Calculated properties

When CdZnSeTe [P3m1, trigonal] is calculated with MACE-MPA-0 (machine-learned potential), the volume is 30 Å³ per atom.